{"compound": "Sc₂CoGa", "space_group": "Fm3̄m", "method": "r2SCAN meta-GGA", "Sc 3d partial density of states at the Fermi level per eV per Sc atom": 0.51, "Co 3d partial density of states at the Fermi level per eV per Co atom": 0.20, "Ga 4s partial density of states at the Fermi level per eV per Ga atom": 0.010, "Ga 4p partial density of states at the Fermi level per eV per Ga atom": 0.092}
{"compound": "Zr₂NiP₂", "space_group": "P6₃/mmc", "method": "r2SCAN meta-GGA", "Zr 4d partial density of states at the Fermi level per eV per Zr atom": 0.28, "Ni 3d partial density of states at the Fermi level per eV per Ni atom": 0.092, "P 3p partial density of states at the Fermi level per eV per P atom": 0.027}
{"compound": "Ag2TaSe4", "space_group": "P-42m", "method": "r2SCAN+rVV10", "Ag 4d partial density of states at the Fermi level per eV per Ag atom": 0.43, "Ta 5d partial density of states at the Fermi level per eV per Ta atom": 0.16, "Se 4p partial density of states at the Fermi level per eV per Se atom": 1.10}
{"compound": "Ag8TeSe2", "space_group": "Cm", "method": "r2SCAN meta-GGA", "Ag 4d partial density of states at the Fermi level per eV per Ag atom": 0.015, "Te 5s partial density of states at the Fermi level per eV per Te atom": 0.002, "Te 5p partial density of states at the Fermi level per eV per Te atom": 0.19, "Se 4p partial density of states at the Fermi level per eV per Se atom": 0.080}